amorphous indium gallium zinc oxide with an atomic ratio of In:Ga:Zn = 2:1:2, Zn atom (neighbours O at 1.85, 1.86 and 1.99 Å; nearest metal Zn at 2.86 Å; 1.99 Å from the defect) at an O vacancy (charge +2; the missing O was bonded to 3 In and 1 Zn; nearest metals Zn at 2.0 Å, In at 2.2 Å, In at 2.6 Å, Zn at 2.8 Å and In at 3.2 Å)
functional: LAK ΔSCF on r²SCAN geometries
remark: not checked against measurements; a learned potential made the glass; without the cell's charged background, about 0.2 eV higher per unit of positive charge
Zn 2p binding energy relative to the average for zinc in the defect-free film: 0.68 eV

amorphous In-Zn-O with In:Zn = 2:1, metal atom (of those within 4 Å) whose 1s level changes most at interstitial H (charge +1)
functional: HSE06 on r²SCAN geometries
remark: such values missed their lab check; a learned potential made the glass; some sites aren't minima in HSE06; some sites include a lasting rearrangement of the glass
zinc-67 quadrupolar coupling magnitude C_Q averaged across 14 sites where the atom is zinc: 26.7 MHz
⁶⁷Zn NMR quadrupolar coupling magnitude abs(C_Q), lowest of 14 Zn sites: 12.0 MHz
maximum magnitude of the ⁶⁷Zn quadrupolar coupling constant C_Q over 14 sites where that atom is Zn: 50.3 MHz
variability (1 SD) in the magnitude of the ⁶⁷Zn QCC (C_Q) across 14 Zn-occupied sites: 10.5 MHz
mean abs(C_Q) of ⁶⁷Zn over 9 sites coordinated by 4 O: 26.9 MHz
mean abs(C_Q) of ⁶⁷Zn over 4 sites coordinated by 5 O: 20.5 MHz

Ru(0001)/a-SiO2/Ru(0001) stack with 1.1 extra O atoms per nm², O atom (bonded to 1 Nb at 1.80 Å and 1 Ru at 2.05 Å with an angle of 98°; bonded to the added Nb; 2.1 Å into the amorphous SiO2 from the electrode's outer plane) at Nb on Si's site (2.5 Å into the amorphous SiO2 from the electrode's outer plane) in a stack
functional: PBEsol ΔSCF on r²SCAN geometries
remark: atoms' shifts narrowly missed their lab check; one small model of the interface; the oxide's binding energies are probably too high
O 1s BE (vs. EF, calibrated to one measured line): 530.22 eV

amorphous In-Ga-Zn oxide (In:Ga:Zn = 5:1:3), Zn atom (bonded to 5 O; 3.98 Å from the defect) at an O vacancy (charge 0; the missing O was bonded to 2 In and 2 Zn; nearest metals Zn at 1.6 Å, Zn at 1.7 Å, In at 2.0 Å, In at 2.3 Å and Ga at 3.3 Å)
functional: r2SCAN
remark: not checked against measurements; a learned potential made the glass; the structure isn't a minimum in HSE06; with the core hole its sign may differ
Zn 1s binding energy shift in the initial-state approximation, relative to the Zn mean in the pristine film: -0.12 eV
defect-induced initial-state shift in the Zn 1s binding energy of the same atom: -0.05 eV

amorphous indium gallium zinc oxide with an atomic ratio of In:Ga:Zn = 1:3:6, Zn atom (with a share of the trapped electrons; neighbours O at 1.94, 1.96 and 2.09 Å; nearest metal Ga at 2.43 Å; 4.21 Å from the defect) at interstitial H (charge -1; as a hydroxyl; nearest metals Ga at 2.5 Å, Zn at 2.5 Å, In at 3.0 Å, In at 3.0 Å and Ga at 3.0 Å)
functional: r2SCAN
remark: not checked against measurements; a learned potential made the glass; it may ionize in a larger cell; metals trap two of the electrons, and in HSE06 such forms are almost never as stable as charge +1; without the cell's charged background, about 0.2 eV higher per unit of positive charge; with the core hole its sign may differ
Zn 1s binding energy shift in the initial-state approximation, relative to the Zn mean in the pristine film: 0.20 eV
defect-induced initial-state shift in the Zn 1s binding energy of the same atom: -0.25 eV

initially bare Si(100), with buckled dimers (p(2×2)), after adding 13.5 F per nm², one impact of a neutral 25 eV H atom, incident along the normal, on a line that passes 0.72 Å from F 1.0 Å above the top and 1.81 Å from Si 0.2 Å below the top, slab at 0 K, at the moment of the greatest force on the projectile
functional: r²SCAN molecular dynamics
remark: the slab is thin for this impact; one trajectory, not a mean
depth of the incident particle beneath the highest host atom (negative when above): 4.37 angstrom

Ni at the Σ7 (321)[-111] symmetric tilt grain boundary in fcc Rh, substituting for Rh, 3.7 solute atoms per nm²
functional: LDA
remark: the functionals differ on the solute's moment
nickel solute magnetic moment: 0.00 Bohr magnetons

bond scission step Ni(CH2CHCH2)2* → Ni(CH2CHCH2)(CH2CHCH)* + H* on the Ni/Si-terminated (111) facet of NiSi decorated with Ni adatoms at 7.8 nm⁻², simulation cell of 1.16 nm² in the surface plane
functional: optB88-vdW//rev-vdW-DF2
remark: the same calculation in rev-vdW-DF2 missed its lab check on clean surfaces' barriers; the barrier may be far too high, as the path may not begin at the reactant's lowest pose; a lower path, on which other bonds change too, may exist; it binds differently on the clean surface
difference in gas-referenced transition-state energy between the covered and clean surfaces (covered − clean): -0.61 eV

bare (101) surface of anatase TiO2, surface Ti atom (bonded to 5 O, and to N of the adsorbate; 0.7 Å below the adsorbate-free surface's top heavy atom) beside intact adsorbed benzotriazole, adsorbed at a surface density of 0.86 × 10¹⁴ per cm²
functional: r²SCAN on r²SCAN+rVV10 geometries
ground-state partial charge on Ti from Bader analysis: 2.30 e

rutile TiO2 with 1 Zn for Ti and 2 Sb for Ti in 16 formula units, lowest arrangement found, stress-free, space group P1, the ideal rutile cell's axes a ≤ b, single domain at 0 K and fixed strain
functional: r²SCAN+rVV10 with PBEsol's Born charges and ε∞
remark: this method missed its lab check; the rutile cell can't hold a distortion that may lower it; functionals disagree on whether it's polar; the cell is polar, so this may be a frozen ferroelectric's response; its symmetry isn't settled; undoped rutile TiO2 comes out much too soft
c-axis large-signal dielectric constant κ for a ±1 MV/cm field swing: 226
field-induced polarization at 1 MV/cm along c (stiffer field polarity): 18.88 μC/cm2
charged energy density at 1 MV/cm along c, in the less polarisable sense: 6.81 J/cm³
field-induced polarization at 1 MV/cm along c (softer field polarity): 20.88 μC/cm2
ESD at 1 MV/cm (along c, softer polarity): 7.73 J/cm³

the reaction Al(CH3CH(CH2)CH3)(Cp)* → Al(Cp)* + CH3CH(CH2)CH3* on Al/Cu-terminated η2-CuAl(001) (axes b < c < a)
functional: harmonic transition-state theory on optB88-vdW//rev-vdW-DF2
remark: the same calculation in rev-vdW-DF2 missed its lab check on barriers
log₁₀ of the forward rate constant kf (s⁻¹) at 200 °C: 8.1
log₁₀ of the forward rate constant kf (s⁻¹) at 300 °C: 8.9
log₁₀ of the forward rate constant kf (s⁻¹) at 400 °C: 9.5
log₁₀(k_−1/s⁻¹), reverse step, per site with θ = 1 for each reacting adsorbate, T = 300 °C: 6.4

NbAl3 (space group I4/mmm), W migration by the vacancy mechanism, starting from W on Al's site and a vacancy of Al, whose lowest pair has W moved to Nb's site
functional: r2SCAN
Bader charge on W in the most stable configuration: -2.74 e
m_W, lowest-energy state: 0 Bohr magnetons
relaxation volume Ω_rel of the lowest-energy state: -1.9 Å3
minimum W-Al distance in the ground state: 2.63 angstrom
minimum W-Nb distance in the ground state: 2.73 angstrom